Formula; Symmetry; lab value; Functional; Shear modulus [GPa]; Young's modulus [GPa]; Poisson ratio; Density [g/cm³]; Hydrostatic bulk modulus [GPa]; Universal anisotropy index
LaMnO4 (lanthanum manganese oxide); I41/amd, tetragonal; -; r²SCAN+U; 32.3; 88.4; 0.37; 4.78; 107; 7.0
P4O7S; P-1, triclinic; -; r²SCAN+rVV10; 7.5; 18.6; 0.25; 2.46; 11.5; 1.5
intermetallic Ta4Pt5Zn; P4/mmm, tetragonal; -; r²SCAN; 118; 305; 0.29; 18.6; 247; 0.79
intermetallic Co2VGa; Fm-3m, cubic; -; r²SCAN; 108; 276; 0.28; 8.47; 212; 0.87
intermetallic ScPdCuGa; F-43m, cubic; -; r²SCAN; 27.4; 76.7; 0.40; 7.73; 128; 0.87
MnPt7Ge2Bi2; I4/mmm, tetragonal; -; r²SCAN; 44.4; 120; 0.35; 14.1; 133; 0.84
Pr2SnS5 (praseodymium tin sulfide); Pbam, orthorhombic; density 5.382 g/cm³ (orthorhombic, from X-ray cell); r²SCAN; 34.4; 89.3; 0.30; 5.19; 70.2; 1.2
Gd4Al4O11 (gadolinium aluminum oxide); Pm, monoclinic; -; r²SCAN; 113; 280; 0.24; 7.36; 180; 0.19
Ca2MgAu4Zn3; P-4m2; -; r²SCAN; 12.5; 35.4; 0.42; 8.80; 67.5; 1.7
NaS2 (sodium sulfide); I-42d, tetragonal; density 2.08 g/cm³; r²SCAN; 9.7; 25.4; 0.31; 2.13; 22.7; 0.02
intermetallic YCoZn; C2/m, monoclinic; -; r²SCAN; 28.0; 75.7; 0.35; 6.55; 84.4; 0.99
intermetallic Sc2AgZn3; Pmm2, orthorhombic; -; r²SCAN; 45.2; 115; 0.28; 6.17; 83.4; 0.37
intermetallic Zr5Ir; C2/m, monoclinic; -; r²SCAN; 45.4; 119; 0.31; 8.45; 105; 0.50
intermetallic Co2Ni6Ir; C2/m, monoclinic; -; r²SCAN; 102; 267; 0.31; 11; 228; 1.5
Ba2SrSeO6; Fm-3m, cubic; -; r²SCAN; 60.0; 154; 0.28; 6.07; 116; 0.45
La2NiCuZn4; Amm2; -; r²SCAN; 29.0; 76.9; 0.33; 7.34; 71.9; 1.1